Calculated properties

DFT-LDA run on silicon carbide (SiC) [#187] finished: calculated energy gap = 0.48 eV [experimental value: SiC (2H, P63mc): band gap 3.33 eV (indirect)]